Simulation summary

According to py-sc-fermi, on r2SCAN's energies with HSE06's band edges, β-ThSiO$_4$ (put: donor, on: cation, density: saturated, kelvin: 500, level: hse06-edges) has a log10 of the free electron concentration in cm⁻³ at 500 K of 4.6, a common logarithm of the dissolved donor density N$_D$ in atoms per cubic centimetre of 18.5 and an E$_C$ − E$_F$ at 500 K of 1.65 eV.